| Crystal | Method | r(Al···C) of the scissile bond in the transition structure [Å] | Rigid-slab imaginary frequency at the first-order saddle point, given as a positive number [cm-1] | Transition-state net Bader charge of the adsorbate [e] | E$_{ZPE}$(TS) − E$_{ZPE}$(IS) [eV] |
|---|---|---|---|---|---|
| dissociation of adsorbed Al(CH$_3$CH(CH$_2$)CH$_3$)2Cl into adsorbed Al(CH$_3$CH(CH$_2$)CH$_3$)Cl and CH$_3$CH(CH$_2$)CH$_3$ on Al-terminated Ni$_2$Al$_3$(10$\bar{1}$1) | rev-vdW-DF2 | 2.79 | 58 | -1.35 | 0.03 |